Calculated properties

When FeSi-type RuSi [P213] is calculated with r2SCAN+rVV10, the formation energy is -0.66 eV per atom. As measured, RuSi (phase not stated) has a formation enthalpy of -67 kJ/mol (298 K).
We ran HSE06 on CuBe2GaSe4 [I-4] and found that its calculated smallest direct gap is 2.53 eV and its calculated electronic band gap E_g with SOC included is 2.43 eV.